Simulation summary

Crystal	Case	Method	Remark	Shortest bond length Mo-Mo [Å]	Longest bond length Mo-Mo [Å]	Bond length Mo-O (to the adsorbate) [Å]
bare Mo(110)	surface Mo atom (bonded to 10 Mo, and to O of the adsorbate; 0.4 Å above the adsorbate-free surface's top heavy atom) beside intact adsorbed MoO2Cl2, coverage 0.89 per nm²	r2SCAN+rVV10	partly dissociated, with a bond stretched by over 18%; at best metastable, as a reacted form is lower	2.72	3.35	1.91